Computed values

We ran r2SCAN on SiSe2(1 1 0) surface (Ibam, No. 72) and found that its ionization energy is 5.95 eV.